DFT results

Compound & Symmetry & Case & Method & Remark & Result \\
\hline
3R-MoSe$_2$ & R3m & 2D sheet, 2-layer slab & rev-vdW-DF2 & doubtful & electron affinity 4.02 eV \\
rock-salt SnTe & Fm$\bar{3}$m & (001) face, 16.0 Å thick layer & LDA & - & ionization energy 4.28 eV \\